Computed values

Crystal, System, Theory, Remark, Result
reaction O2* → 2 O* on Ni/Si-terminated NiSi(010) (axes b < a < c), -, optB88-vdW//rev-vdW-DF2, the same calculation in rev-vdW-DF2 missed its lab check; it probably has a faster way to split; no saddle was found on the path, energy of the proposed path's top above the adsorbed reactant 0.00 eV; energy of the proposed path's top relative to the gas-phase reactant -3.36 eV
the reaction MoCl5* → MoCl4* + Cl* on Mo(110) precovered with 10.7 Si per nm², 1.12 nm² cell, r2SCAN+rVV10//rev-vdW-DF2, "the same calculation in rev-vdW-DF2 missed its lab check on clean surfaces' barriers; an adsorbed state may be short-lived; it may split as it lands; no saddle, as the path falls straight to the products", energy of the proposed path's top above the adsorbed reactant 0.27 eV
the reaction AlI3* → AlI2* + I* on Al-terminated θ-CuAl2(001), -, optB88-vdW//rev-vdW-DF2, the same calculation in rev-vdW-DF2 missed its lab check; an earlier saddle may be higher; no saddle was found on the path, energy of the proposed path's top above the adsorbed reactant 0.13 eV; energy of the proposed path's top relative to the gas-phase reactant -2.14 eV
reaction Al(C2H5)2(Cp)* → Al(C2H5)2* + (Cp)* on Al/Ni-terminated NiAl(110), -, r2SCAN+rVV10//rev-vdW-DF2, the same calculation in rev-vdW-DF2 missed its lab check; no saddle was found on the path, energy of the proposed path's top above the adsorbed reactant 0.20 eV; energy of the proposed path's top relative to the gas-phase reactant -1.52 eV